{"compound": "CdMn4Se5", "space_group": "Cmcm", "method": "r2SCAN+rVV10", "formation energy [eV/atom]": -0.86}
{"compound": "Cu2SnPS4F", "space_group": "P4/nmm", "method": "r2SCAN+rVV10", "formation energy [eV/atom]": -0.45}
{"compound": "LaScN2", "space_group": "C2/m", "method": "r2SCAN", "formation energy [eV/atom]": -1.77}
{"compound": "Mn6W2O9", "space_group": "P-31m", "method": "r2SCAN+U", "formation energy [eV/atom]": -1.80}
{"compound": "Ni2WO6", "space_group": "P42/mnm", "method": "r2SCAN+U", "formation energy [eV/atom]": -1.45}
{"compound": "LiNi2O4", "space_group": "Fd-3m", "method": "r2SCAN", "formation energy [eV/atom]": -1.32}
{"compound": "Ir2AsO5", "space_group": "C2/m", "method": "r2SCAN+rVV10", "formation energy [eV/atom]": -0.88}
{"compound": "NaTa3O6", "space_group": "Immm", "method": "r2SCANh", "formation energy [eV/atom]": -2.83}
{"compound": "Rb3Sb2I6Br3", "space_group": "P-3m1", "method": "r2SCAN+rVV10", "formation energy [eV/atom]": -1.06}
{"compound": "In2HfGeTe6", "space_group": "P3", "method": "r2SCAN+rVV10", "formation energy [eV/atom]": -0.50}
{"compound": "IrMoO5", "space_group": "C2/c", "method": "r2SCAN+rVV10", "formation energy [eV/atom]": -1.44}
{"compound": "FeAlGe2", "space_group": "R-3m", "method": "r2SCAN", "formation energy [eV/atom]": -0.02}
{"compound": "ScAl3O6", "space_group": "P-1", "method": "r2SCAN", "formation energy [eV/atom]": -3.42}
{"compound": "PtTiF7", "space_group": "P-1", "method": "r2SCAN+rVV10", "formation energy [eV/atom]": -2.60}
{"compound": "Ti4CrAl15", "space_group": "I4/m", "method": "PBEsol", "formation energy [eV/atom]": -0.34}
{"compound": "ZrB3", "space_group": "C2/m", "method": "r2SCAN", "formation energy [eV/atom]": -0.68}
{"compound": "ZrNb3Mn8", "space_group": "P3m1", "system": "spin polarization neglected", "method": "r2SCAN", "formation energy [eV/atom]": 0.16}
{"compound": "Ni2Pd7Te", "space_group": "C2/m", "method": "PBEsol", "formation energy [eV/atom]": -0.09}
{"compound": "Ti4NbAl", "space_group": "P3m1", "method": "PBEsol", "formation energy [eV/atom]": -0.13}
{"compound": "Th3Fe14Be", "space_group": "P-62m", "method": "r2SCAN", "formation energy [eV/atom]": 0.03}
{"compound": "Gd2TaO5", "space_group": "P63/mmc", "method": "r2SCAN", "formation energy [eV/atom]": -3.22}
{"compound": "NiHf2O5", "space_group": "P21/c", "method": "r2SCAN+U", "formation energy [eV/atom]": -3.17}
{"compound": "LaV3O6", "space_group": "C2/m", "method": "r2SCAN+U", "formation energy [eV/atom]": -2.74}
{"compound": "VO2 (vanadium(IV) oxide)", "space_group": "C2/c", "method": "r2SCAN+U", "formation energy [eV/atom]": -2.44, "observed": "VO2 (P21/c): formation enthalpy -717.6 kJ/mol (298.15 K)"}
{"compound": "Ta3Mn3C", "space_group": "P4/mmm", "method": "r2SCAN", "formation energy [eV/atom]": -0.20}
{"compound": "In3GaBi4", "space_group": "P-43m", "method": "r2SCAN+rVV10", "formation energy [eV/atom]": -0.02}
{"compound": "KCoO2", "space_group": "I-42d", "method": "r2SCAN+U", "formation energy [eV/atom]": -1.42}
{"compound": "HfFeCu2", "space_group": "R3m", "method": "r2SCAN", "formation energy [eV/atom]": -0.02}
{"compound": "ZnNiSb2S5", "space_group": "P3m1", "method": "r2SCAN+rVV10", "formation energy [eV/atom]": -0.41}
{"compound": "K2Cd4MnO4(ClO4)(OH)8", "space_group": "P1", "method": "r2SCAN", "formation energy [eV/atom]": -1.13}
{"compound": "RbAu (rubidium auride)", "space_group": "P-43n", "method": "r2SCAN", "formation energy [eV/atom]": -0.32}
{"compound": "Hg2MnF6", "space_group": "P-1", "method": "r2SCAN+U+rVV10", "formation energy [eV/atom]": -2.03}